DFT results

Formula	Symmetry	Method	Result
BiFeO3	R-3, No. 148	r²SCAN+U	average Bader charge of Bi 1.78 e; average Bader charge of Fe 1.96 e; average Bader charge of O -1.25 e
Ba6Si2Bi	Immm, No. 71	r2SCAN	average Bader charge of Ba 0.92 e; average Bader charge of Si -1.63 e; average Bader charge of Bi -1.93 e